DFT results

Calculations on LiPbRhF6 (P-31c) with hybrid DFT (HSE06) yield a calculated band gap Eg of 3.99 eV.
With r²SCAN+U, we obtain for AgCr3O8 (C2/m) a hole effective mass at 11° from the a* axis of 3.7 m₀, a valence-band hole effective mass at an angle of 11° to c of 6.5 m₀ and an effective mass of holes in the b direction of 8.4 m₀.
Calculations on TbNiSn (Pnma) with DFT (r2SCAN) yield a 5p-projected electron count per Sn site in the occupied bands of 3.1 and a band center ε_5p − EF of occupied Sn states of -2.64 eV.
Calculations on NbV5Ga2 (Pbam) with DFT (r2SCAN) yield a principal EFG component Vzz at the Nb site of 5.01 ×10²¹ V/m², a ηQ(Nb) of 0.60, a magnitude of e²qQ/h at the Nb site of 38.8 MHz, a max. NQR freq. (Nb) of 6.26 MHz, a principal EFG component Vzz at the Ga site of 2.06 ×10²¹ V/m² and a ηQ(Ga) of 0.18.
Calculations on VGa12Al6 (R-3) with DFT (r2SCAN) yield an orbital-resolved DOS at EF for V 3d (eV⁻¹ per V atom) of 0.97, an orbital-resolved DOS at EF for Ga 4s (eV⁻¹ per Ga atom) of 0.083, an orbital-resolved DOS at EF for Ga 4p (eV⁻¹ per Ga atom) of 0.26 and an orbital-resolved DOS at EF for Al 3p (eV⁻¹ per Al atom) of 0.19.
With r²SCAN+U, we obtain for V2O3F (Cmcm) a largest spin magnetic moment in an atom-centered sphere of 1.45 μB and a stabilization energy of the best altermagnetic state over the best competing magnetic state of -25 meV per magnetic atom.
With DFT (r2SCAN), we obtain for La2AlN3 (C2/c) a stiffness matrix element C11 of 201 GPa, a stiffness matrix element C12 of 70.9 GPa, a stiffness matrix element C13 of 82.1 GPa, a stiffness matrix element C22 of 246 GPa, a stiffness matrix element C23 of 102 GPa and a stiffness matrix element C33 of 282 GPa.
Calculations on Y2MnGe4O12 (Cmme) with r²SCAN+U yield a principal EFG component Vzz at the Mn site of 9.10 ×10²¹ V/m², a ηQ(Mn) of 0.10, a magnitude of e²qQ/h at the Mn site of 72.6 MHz, a max. NQR freq. (Mn) of 21.7 MHz, a principal EFG component Vzz at the Ge site of -10.2 ×10²¹ V/m² and a ηQ(Ge) of 0.57.
With r²SCAN+U shifted to the HSE06 gap, we obtain for Sr(VO)2(PO4)2 (Fdd2) a real part of the refractive index for E ∥ a at 589 nm of 2.02, a b-axis refractive index at 589 nm of 1.84 and an index of refraction along c at a wavelength of 589 nm of 1.90.
Calculations on W3NiIr4 (I4/mmm) with DFT (r2SCAN) yield an electronic density of states at the Fermi level N(EF) of 0.52 per eV per atom.
Calculations on the 99Ru Mössbauer spectrum of ScVRu (Cmcm) with DFT (r2SCAN) yield a δ(Ru) relative to metallic Ru of 0.04 mm/s, an electric quadrupole interaction parameter eQV_zz for ruthenium of -0.19 mm/s, a principal EFG component Vzz at the Ru site of -2.46 ×10²¹ V/m² and a ηQ(Ru) of 0.32.
With DFT (r2SCAN), we obtain for CaRuP (P4/nmm) a stiffness matrix element C11 of 213 GPa, a stiffness matrix element C12 of 74.3 GPa, a stiffness matrix element C13 of 55.9 GPa, a stiffness matrix element C33 of 44.0 GPa, a stiffness matrix element C44 of 49.1 GPa and a stiffness matrix element C66 of 118 GPa.
With r²SCAN+rVV10, we obtain for C11H13NO (P21) a 2p-projected electron count per C site in the occupied bands of 2.8, a VBM-referenced center of mass of the occupied C 2p partial DOS of -4.41 eV, a 1s-projected electron count per H site in the occupied bands of 0.7, a VBM-referenced center of mass of the occupied H 1s partial DOS of -5.60 eV, a 2p-projected electron count per O site in the occupied bands of 4.7 and a VBM-referenced center of mass of the occupied O 2p partial DOS of -3.04 eV.
Calculations on Sc3CuAu2In3 (P-62m) with DFT (r2SCAN) yield a hyperbolic bandwidth of 0.35 eV and an average interband dielectric loss factor ε″ over the 800–2500 nm band of 34.
Calculations on YNiPt (Imma) with DFT (r2SCAN) yield an ε′(633 nm) of -1.3 and an imaginary part of the dielectric function at 633 nm of 30.
Calculations on Cs5TlCl6 (C2/m) with r²SCAN shifted to the HSE06 gap + spin-orbit coupling yield a refractive index in the long-wavelength limit of 1.66, an optical dielectric constant of 2.74, an index of refraction n for 589 nm light of 1.68, a Δn (long-wavelength limit) of 0.001, a birefringence value (Δn) at λ = 589 nm of 0.001 and an Abbe coefficient of 33.
Calculations on Cs2CeSe2I2 (I4/mmm) with r²SCAN+rVV10 yield an electron eff. mass (ab plane) of 31 m₀.
With DFT (r2SCAN), we obtain for KBa2AcF8 (I-4m2) an average net Bader charge per K atom of 0.90 e, an average net Bader charge per Ba atom of 1.72 e, an average net Bader charge per Ac atom of 2.47 e and an average net Bader charge per F atom of -0.85 e.
With r²SCAN+rVV10, we obtain for Tl2MnGeTe4 (I-42m) a mh (∥ ab) of 0.39 m₀ and an effective mass of holes in the c direction of 3.0 m₀.
With DFT (r2SCAN), we obtain for ScCo4In (F-43m) a 3d-projected electron count per Sc site in the occupied bands of 2.0, a band center ε_3d − EF of occupied Sc states of -2.33 eV, a 3d-projected electron count per Co site in the occupied bands of 7.8, a band center ε_3d − EF of occupied Co states of -2.78 eV, a 5s-projected electron count per In site in the occupied bands of 1.2 and a band center ε_5s − EF of occupied In states of -6.85 eV.
With r²SCAN+rVV10, we obtain for C6H18N8O6S2 (P-1) a principal EFG component Vzz at the S site of 21.3 ×10²¹ V/m², a ηQ(S) of 0.68, a magnitude of e²qQ/h at the S site of 35.7 MHz and a max. NQR freq. (S) of 19.2 MHz.
Calculations on ZnSnBiSb (R3m) with r²SCAN+rVV10 yield a shear elastic modulus of 18.6 GPa, an elastic modulus (E) of 49.1 GPa, a transverse contraction ratio of 0.32, a density of 6.58 g cm⁻³, a bulk modulus B of 44.4 GPa and a universal anisotropy index (5G_V/GR + KV/KR − 6) of 0.59.
With r²SCAN+rVV10, we obtain for Cs3TaCl7 (P4/mbm) a Ta-site μ_spin magnitude (incl. SOC) of 0.51 μB and a total spin moment M_spin with spin–orbit coupling (SOC) of 0.95 μB per formula unit.
With r²SCAN+rVV10, we obtain for C18H28Cl4N4O10S2Zn (P-1) a rate of change of the band gap with pressure of -83.9 meV/GPa, a calculated band-gap deformation potential dE_g/d ln V of 1.08 eV, a calculated volume deformation potential of the minimum direct band gap of 1.12 eV and a bulk modulus B of 12.9 GPa.
With DFT (r2SCAN), we obtain for BaLa4In5 (P4/mmm) a plasma energy ħω_p of 3.17 eV, an rms band velocity at the Fermi level of 4.75 ×10⁵ m/s, a ρ·λ of 29.7 ×10⁻¹⁶ Ω m², a min. plasma freq. of 2.57 eV, a maximum Drude plasma frequency of 3.43 eV and a ρλ along the most favorable axis of 23.5 ×10⁻¹⁶ Ω m².
With DFT (r2SCAN), we obtain for NaCrSnS4 (Pm) a magnitude of e²qQ/h at the Cr site of 2.87 MHz, a max. NQR freq. (Cr) of 1.55 MHz, a principal EFG component Vzz at the Sn site of 0.93 ×10²¹ V/m² and a ηQ(Sn) of 0.22.
Calculations on Ba2Pd2Sb (C2/c) with r²SCAN+rVV10 yield a volume per atom of 27.1 Å^3/atom.
With DFT (r2SCAN), we obtain for Ti2Rh3Sn2 (R3m) a resistivity–mean free path product along the worst axis of 40.6 ×10⁻¹⁶ Ω m² and a current spin polarization of 100 %.
With DFT (r2SCAN), we obtain for Pt4BiP (C2/m) a σ_abs/V for a small spherical nanoparticle in water at λ = 400–700 nm of 13 μm²/μm³ and a σ_abs/V for a small spherical nanoparticle in water at λ = 700–1350 nm of 4.1 μm²/μm³.
With r²SCAN+rVV10 shifted to the HSE06 gap, we obtain for TlAg2SrCl8 (P2/m) a b-axis refractive index at 589 nm of 1.68, a 589 nm refractive index for polarization 31° off the c-axis of 2.21 and a 589 nm refractive index along an indicatrix axis inclined at 35° to a of 2.74.
With r²SCAN+U, we obtain for lithium vanadium diphosphate (P21) an opposite-spin valence band edge below the VBM of 1.70 eV and an E_CBM(opposite spin) − E_CBM of 1.28 eV.
With DFT (r2SCAN), we obtain for Pd3Cu3In2 (Pmmm) an ε′(633 nm) of -9.1 and an imaginary part of the dielectric function at 633 nm of 14.